PBEsol on r²SCAN geometries gives Ga interstitial migration in Ti2CN in I41/amd (ordered alloy) (remark: not checked against measurements) an E_m along [100] of 1.57 eV, an activation energy for migration in three dimensions of 2.26 eV and a solution energy at the highest saddle point, relative to bulk Ga of 10.07 eV.

PBEsol predicts that diffusion of the interstitial F in bulk tetragonal WSi2 (remark: the same calculation in r2SCAN missed its lab check) has a migration energy of 0.30 eV.

r2SCAN predicts that diffusion of the interstitial F along the Σ5 (210)[001] symmetric tilt grain boundary in L12 Al3Sc (remark: not checked against measurements; some host atoms leave their sites in the lowest form) has an E_m along [001] of 0.42 eV, an E_m along [1-20] of 0.75 eV, a migration barrier along the easiest direction, referenced to bulk of -0.18 eV and a migration barrier in the easiest direction minus the bulk's, plus the segregation energy of -1.23 eV.

optB86b-vdW on r²SCAN geometries gives Re diffusion by exchange with a vacancy in Ni2Al3 in P-3m1 (occupying the Ni lattice site, associated with a missing Ni atom) (remark: not checked against measurements; activation energies built on it missed their lab check) an E_m in the (001) plane of 2.47 eV, an upper bound on the migration barrier for three-dimensional diffusion of 2.54 eV and a maximum saddle-point energy of the dopant-moving jumps, with the lowest dopant–vacancy pair as zero of 2.47 eV.